formula  space group  system  functional  net magnetic moment [μB per atom]
MnCl2  C2/m, No. 12  uniaxial strain ∥ [100]: +2%  HSE06 hybrid DFT  0.00